Calculated properties

Formula; Symmetry; System; Functional; Result; experimental value
rhombohedral Ba₂BiBr; #166; -1% biaxial strain in the (0001) plane; hybrid DFT (HSE06); "unit-cell edge length a 5.016 Å; c lattice constant 23.95 Å; mass density 5.380 g/cm^3; mean NN distance 3.480 Å; shortest Ba–X distance (X in the first shell) 3.442 Å; largest Ba–ligand distance in the first coordination shell 3.595 Å"; -
In2GaAl2BAs6; P1; Cm order with 30% unlike pairs; DFT (r2SCAN); "unit-cell edge length a 3.997 Å; unit-cell parameter b 7.003 Å; c lattice constant 10.53 Å; mass density 4.929 g/cm^3; mean NN distance 2.369 Å"; -
MnRu2In3; P4/mmm; on the lattice of MnCo2In3; DFT (LDA); net magnetization 0.40 μB/atom; -
beta-As₂Te₃; #166; +1.5% biaxial strain in the (0001) plane; HSE12; calculated lowest direct band-gap energy E_dir 0.415 eV; unstrained As2Te3 (C2/m): band gap = 1.0 eV (298 K)